First-principles data

Crystal  Symmetry  Functional  Result
CaAg6Sn6  Immm  r²SCAN  DOS at E_F with SOC 0.33 per eV per atom
Y2Ta4Al3C3  C2/c  r²SCAN  DOS at E_F with SOC 0.44 per eV per atom; cohesive energy with SOC 6.64 eV/atom